First-principles data

Compound; Case; Method; Minimum adsorbate–surface C–Ru distance [angstrom]; Longest C-C bond length in the adsorbate [angstrom]
chain-C6 adsorbed on Ru(10-15); chain-C6: a chain of bare carbon atoms; rev-vdW-DF2; 2.02; 1.41